[B3LYP-D4/C-PCM] the intermediate in the aqueous oxidation of the Si-Si bond of Si(SiH3)F2-SiH3 (a cluster model of silicon) by H2O2 with HCl, 3 further explicit waters, etchant at 1 mol/L, its parts already together, multistep oxidation; at this point: adduct: Si-Si bond distance (bond to the leaving group) = 2.363 Å, new Si–O bond length = 1.879 Å, bond angle between the newly attached and departing groups = 87 °
[scalar-relativistic Hartree-Fock] isolated V⁰–Rb⁰ atom pair, lowest electronic state found, relative to the separate atoms (remark: not checked against measurements): E_int at R = 1.2 Å = 61.04 eV, E_int at R = 1.3 Å = 42.59 eV, E_int at R = 1.4 Å = 30.13 eV, E_int at R = 1.5 Å = 21.41 eV, E_int at R = 1.6 Å = 15.35 eV, E_int at R = 1.8 Å = 8.266 eV
[HSE06 on r²SCAN geometries] a-In-Ga-O (cation ratio In:Ga = 3:1), In atom (bonded to 6 O; 3.85 Å from the defect) at an O vacancy holding one H (charge -1; as H on metal; the missing O was bonded to 4 In; nearest metals Ga at 1.6 Å, In at 2.2 Å, In at 2.3 Å, In at 2.6 Å and In at 3.7 Å) (remark: such values missed their lab check, which had only other elements; a learned potential made the glass; it may ionize in a larger cell; metals trap two of the electrons, and in HSE06 such forms are almost never as stable as charge +1): indium-115 quadrupolar coupling C_Q = -222 MHz
[harmonic transition-state theory on rev-vdW-DF2] the reaction CH3CH2C(O)CHCHC* → CH3CHC(O)CHCHC* + H* on Rh(211) (remark: this method missed its lab check on barriers): base-10 logarithm of the forward reaction rate constant in s⁻¹ at 200 °C = 10.1, base-10 logarithm of the forward reaction rate constant in s⁻¹ at 300 °C = 10.7, base-10 logarithm of the forward reaction rate constant in s⁻¹ at 400 °C = 11.1, log10 of the reverse rate constant in s⁻¹ at 300 °C, per site at unit coverages = 7.2
[r²SCAN + a Boltzmann size-effect model] B2 ReTi, (111) top surface, current along [10-1], single crystal with fully diffuse surfaces (remark: not checked against measurements; its bulk resistivity comes from a calculation that missed its lab check): thin-film resistivity at 295 K and 5 nm thickness = 12.7 μΩ cm, thin-film resistivity at 295 K and 10 nm thickness = 9.73 μΩ cm, thin-film resistivity at 295 K and 20 nm thickness = 8.12 μΩ cm
[HSE06 (relaxed in HSE06)] substitutional N at the O site in low-density amorphous InGaZnO4 (ρ = 5.53 g/cm³), at an O site originally bonded to In at 2.13 Å, In at 2.16 Å, In at 2.22 Å, In at 2.34 Å (remark: a learned potential made the glass; not checked against measurements, and a related check on crystals missed; the RPA puts such levels lower in energy; one site in one model): charge-state transition level (+1/−1) under the CBM = 0.97 eV
[ωB97M-V/SMD//B3LYP-D4] aqueous cleavage of the Si-N bond of Si(SiH3)(NH2)2-NHSiH3 (a cluster model of silicon-rich nitride) by water (helped by H3PO4), 3 further explicit waters, etchant at 1 mol/L, associative path (remark: this method missed its lab check): ΔG(separated reactants → adduct IM3) at 25 °C = -16.8 kJ mol⁻¹, ΔG(separated reactants → adduct Int4) at 25 °C = -27.5 kJ mol⁻¹, relative Gibbs energy of transition state 5 (Si–N scission, 25 °C, separated reactants = 0) = -26.8 kJ mol⁻¹, ΔG(separated reactants → product complex) at 25 °C = -80.1 kJ mol⁻¹
[transition-state theory on r²SCAN+rVV10] H-passivated Si(001)-(2×1), reaction GeCl4(g) + H* → GeCl3* + HCl(g) (exchange with a surface group; the two bonds swap partners) at a surface Si atom, 2.36 nm² cell (remark: not checked against measurements): log₁₀ of the rate of crossing the barrier from the gas, per free site, in s⁻¹, at p = 1 Torr and T = 400 °C = -7.4, log₁₀ of the rate of crossing the barrier from the gas, per free site, in s⁻¹, at p = 1 Torr and T = 600 °C = -5.0, log₁₀ of the rate of crossing the barrier from the gas, per free site, in s⁻¹, at p = 1 Torr and T = 800 °C = -3.5, log₁₀ of the rate of crossing the barrier from the gas, per free site, in s⁻¹, at p = 1 Torr and T = 1000 °C = -2.4, log10 k (s⁻¹) for barrier crossing from the adsorbed state, 400 °C = 1.5, log10 k (s⁻¹) for barrier crossing from the adsorbed state, 600 °C = 4.3
[LDA on r²SCAN+rVV10 geometries] a free-standing (001) film of 6 cation layers cut from monoclinic (P21/c) HfO2, with 3 H2O taken up on each face per 26 Å² cell (remark: not checked against measurements; some molecules are loosely bound and turn easily; sensitive to the arrangement of H): vacuum-level difference ΔE_vac between the two sides (absolute value) = 0.00 eV
[ωB97M-V//PBE0-D3(BJ)] the gas-phase reaction La(hfac)3 → La(hfac)2 + hfac, hfac: hexafluoroacetylacetonato (remark: not checked against measurements): enthalpy of bond dissociation at 298 K = 462.3 kJ mol⁻¹, Gibbs free energy of reaction at 298 K and 1 bar = 399 kJ mol⁻¹, Gibbs free energy of reaction at 500 K and 1 bar = 352 kJ mol⁻¹, Gibbs free energy of reaction at 700 K and 1 bar = 304 kJ mol⁻¹
[rev-vdW-DF2] the reaction Rh(C2H4)(Cp)* → Rh(C2H4)* + (Cp)* on Al/Rh-terminated RhAl(110): breaking Rh-C bond distance at the TS = 2.98 Å, ν_imag of the transition state (magnitude, slab frozen) = 83 cm^-1, Q_ads^TS (Bader, net) = -1.28 e, ZPE difference between transition state and initial state = -0.05 eV
[ωB97M-V//PBE0-D3(BJ)] gas-phase reaction Cu(OEt) → Cu + OEt (remark: not checked against measurements): enthalpy of bond dissociation at 298 K = 246.9 kJ mol⁻¹, Gibbs free energy of reaction at 298 K and 1 bar = 209 kJ mol⁻¹, Gibbs free energy of reaction at 500 K and 1 bar = 183 kJ mol⁻¹, Gibbs free energy of reaction at 700 K and 1 bar = 156 kJ mol⁻¹
[r²SCAN on r²SCAN+rVV10 geometries] free-standing (001) slab of polar orthorhombic (Pca21) ZrO2 with 7 cation layers, polar axis c, bare, faces named by its polarization as cut (remark: not checked against measurements): parent-crystal ΔE vs. bulk monoclinic (P21/c) = 50.0 meV per cation
[transition-state theory on ωB97M(2)//PBE0-D3(BJ)] gas-phase reaction SiF3(NEt2) → SiF3(NHEt) + C2H4 (remark: not checked against measurements): log10(k∞/s⁻¹) at 200 °C = -21.4, log10(k∞/s⁻¹) at 300 °C = -15.3, log10(k∞/s⁻¹) at 400 °C = -11.0
[DD-RSH-CAM] ZB InAs, Mo interstitial (remark: a lower state may be missing; a further charge may be stable; this method missed its lab check): minimum stable charge q_min = 0.00 e
[r²SCAN+rVV10 on rescaled rev-vdW-DF2 geometries] substitutional Ti impurity at a lattice site 3.8 Å beneath the (100) surface of Ir (remark: the same calculation in rev-vdW-DF2 missed its lab check on pure metals; the real surface reconstructs, unlike this one): substitutional energy of Ti at the Ir site (μ_Ti and μ_Ir from the pure solids) = -2.59 eV
[LAK on r²SCAN geometries] a-Ga-Zn-O (cation ratio Ga:Zn = 1:1), O atom (bonded to 4 Zn at 1.94 to 2.11 Å), defect-free, quenched sample 2 (remark: such values missed their lab check; a learned potential made the glass): ¹⁷O quadrupole coupling C_Q (eQV_zz/h) = -2.68 MHz
[transition-state theory on rev-vdW-DF2//r²SCAN+rVV10] bare W(110), reaction [C8H18O3P]* + Mo(CO)6 → [C8H18O3P]Mo(CO)5* + CO at a full inhibitor layer of octylphosphonic acid (bound by OctPO3H2 → PC8H18O3* + ½ H2; 5.4 per nm²), less one molecule per cell,, 1.48 nm² cell, gas at 10 Pa (remark: not checked against measurements; from a constrained structure, not a true saddle; the reference layer relaxed to a lower form; with estimated vibrations): decadic logarithm of the rate coefficient in s⁻¹ for reaction out of the adsorbed state at 250 °C = -40.2
[hybrid DFT (HSE06)] Al7GaN8 (space group Cm, #8), Ge atom occupying a Ga lattice site, an ordered alloy, with the pure elements as reservoirs (remark: not checked against measurements): formation energy ΔEf with the Fermi level at the center of the bandgap = 0.87 eV, ground-state defect charge for EF − EV = Eg/2 = 1 e, E_form at the VBM (q = +1) = -1.74 eV
[LAK with a full core hole on r²SCAN geometries] amorphous In-Ga-Zn-O (In:Ga:Zn = 1:1:2), O atom (neighbours Ga at 1.86 Å (which has 4 O), Zn at 1.97 Å (4 O), In at 2.04 Å (5 O); 3.13 Å from the defect) at an O vacancy (charge 0; the missing O was bonded to 1 In and 2 Ga; nearest metals Ga at 1.5 Å, Ga at 1.6 Å, In at 2.3 Å, Zn at 3.1 Å and Ga at 3.4 Å), 1 eV broadening, energy scale calibrated to ZnO's measured peak (remark: such values missed their lab check; a learned potential made the glass): rising-edge energy at 0.25 Mb in the O K-edge absorption spectrum = 531.47 eV, center of gravity of the O K-edge absorption from 528 to 548 eV = 538.39 eV, location of the 1st of 2 maxima in the O K-edge absorption cross-section = 535.7 eV, energy of the 2nd of 2 maxima in the oxygen K-edge X-ray absorption spectrum = 542.5 eV
[r²SCAN-D4/SMD//B3LYP-D4] aqueous oxidation of the Si-Si bond of Si(OSiH3)(SiH3)2-SiH3 (a cluster model of silicon under its native oxide) by H2O2, 3 further explicit waters, etchant at 1 mol/L, multistep oxidation (remark: this method missed its lab check): Gibbs energy of activation at 25 °C taken as the largest increase from the reactants or any preceding minimum = 72.2 kJ mol⁻¹, log10 of the Eyring rate constant per bond (s⁻¹) at 25 °C and 1 M etchant = 0.2
[ωB97M(2)//PBE0-D3(BJ)] gas-phase reaction PH2Br → PH2 + Br: enthalpy of bond dissociation at 298 K = 269.9 kJ mol⁻¹
[PBE0-D3(BJ)//ωB97X-D3(BJ)] gas-phase electron-impact dissociative ionization RhCl2Br + e⁻ → Br⁺ + RhCl2 + 2e⁻ (remark: not checked against measurements; a ground state's spin is unsure): thermodynamic threshold (T = 0 K) = 13.33 eV
[a collision-limit estimate on ωB97M(2)//PBE0-D3(BJ) with Lindemann falloff] gas-phase reaction RhH(PF3)4 → RhH(PF3)3 + PF3 (remark: not checked against measurements): decadic logarithm of the maximum rate coefficient in s⁻¹ at 300 °C in 100 Pa of N2 = 6.4